DFT results

| compound | system | functional | remark | result |
|---|---|---|---|---|
| intermediate in the aqueous oxidation of the Si-Sb bond of SiF3-SbH2 (a cluster model of antimony-doped silicon) by HO2⁻ | 3 further explicit waters, etchant at 1 mol/L, multistep oxidation; at this point: adduct | B3LYP-D4/C-PCM | - | Si(central)–Sb(leaving) bond length 2.625 Å; interatomic distance between Si and O in the new bond 1.769 Å; angle between the newly bound group and the leaving group at the reaction center 86 ° |
| reaction Ni(iPr-amd)2* → Ni(iPr-amd)* + iPr-amd* on Ni/Si-terminated NiSi(111) precovered with 3.9 Cl per nm² | 1.54 nm² cell, iPr-amd: N,N'-diisopropylacetamidinate | harmonic transition-state theory on r²SCAN+rVV10//rev-vdW-DF2 | the same calculation in rev-vdW-DF2 missed its lab check on clean surfaces' barriers; the surface itself rearranges; the layer rearranges into a higher form than its reference, and a lower one may exist; an adsorbed state may be short-lived; the saddle has no imaginary mode on a rigid slab; the search may have missed a lower arrangement of the layer; may be too fast, as any rise to the separated fragments isn't counted | log10 of the forward rate constant in s⁻¹ at 200 °C 5.3; log10 of the forward rate constant in s⁻¹ at 300 °C 6.3; log10 of the forward rate constant in s⁻¹ at 400 °C 6.9 |
| hydroxylated anatase TiO₂(001) surface (4.7 terminal OH/nm²) | Al atom (bonded to 2 C and Cl, and to O of the surface) of intact adsorbed AlMe2Cl, coverage 0.78 per nm² | PBEsol ΔSCF on r²SCAN+rVV10 geometries | its lab check passed, but had no case like this; the real surface's full reconstruction is left out; its calibration, in a metal, may not carry over; at best metastable, as a reacted form is lower | Al 2p3/2 core ionization energy (relative to the vacuum level of the surface with no adsorbate, calibrated using one experimental peak) 78.22 eV |
| cyclo-C(CCH₂)CHCHCHCH adsorbed on the Co/Si-terminated CoSi₂(110) surface | - | rev-vdW-DF2 | - | adsorption-induced change in zero-point energy 0.03 eV; adsorbate net charge from Bader charge analysis -1.96 e; ΔWF on adsorption, 1.21 nm² per adsorbate -0.73 eV; highest unscaled harmonic adsorbate frequency ω_max 3085 cm⁻¹ |
| In-Ga-Zn oxide (amorphous, 2:1:3 metal atomic ratio) | O atom (bonded to 1 In and 3 Zn; to 1 In and 2 Zn without the defect; 2.95 Å from the defect) at interstitial H (charge -1; as H on metal; nearest metals Zn at 1.7 Å, Zn at 1.7 Å, Zn at 2.6 Å, Zn at 2.7 Å and Zn at 3.0 Å) | LAK on r²SCAN geometries | such values missed their lab check; a learned potential made the glass; usually not the lowest form at this charge; includes a lasting rearrangement of the glass | electric quadrupole coupling constant C_Q of the O-17 nucleus 2.04 MHz |
| wurtzite gallium nitride | Mn_{Ga}-Liᵢ complex, charge +1, spin 2, about C1 symmetry, nucleus: Li with 3 N at 1.93 to 1.97 Å, 5 Ga at 2.33 to 2.44 Å and 1 Mn at 2.35 Å, part of the defect, 2.35 Å from the atom with the most spin | PBEsol on HSE06 geometries | - | ⁷Li Fermi contact coupling A_iso 1.82 MHz; dipolar HFCC A_dip of ⁷Li (A∥ = A_iso + 2A_dip) 2.24 MHz; quadrupole coupling constant χ(⁷Li) -0.15 MHz; spin-up minus spin-down electron count in the atom's Voronoi cell 0.030 electrons |
| silicon-I | Pt_{Si}-Sb_{Si} complex, net spin 1 μB at charge 0 and 0 μB at charge -1 | HSE | the spin is unsure; such values missed their lab check | energy released on relaxing charge state 0 from the equilibrium geometry of charge state -1 to its own 0.20 eV; S_HR in charge state 0, from the geometry of charge state -1 23; effective mode energy in charge state 0, one-dimensional 0/-1 configuration coordinate 9 meV; energy released on relaxing charge state -1 from the equilibrium geometry of charge state 0 to its own 0.19 eV; S_HR in charge state -1, from the geometry of charge state 0 15; effective mode energy in charge state -1, one-dimensional 0/-1 configuration coordinate 12 meV |
| amorphous In-Ga-Zn oxide (In:Ga:Zn = 3:2:1) | In atom (bonded to 4 O; to 5 O without the defect; 2.23 Å from the defect) at an O vacancy (charge 0; the missing O was bonded to 1 In, 1 Ga and 1 Zn; nearest metals Zn at 1.6 Å, Ga at 1.6 Å, In at 2.2 Å, Ga at 3.2 Å and Ga at 3.7 Å) | r²SCAN | not checked against measurements; a learned potential made the glass; with the core hole its sign may differ | initial-state ΔBE(In 1s) vs. the In mean in the defect-free film 0.33 eV; initial-state ΔBE(In 1s) vs. the same atom without the defect 0.49 eV |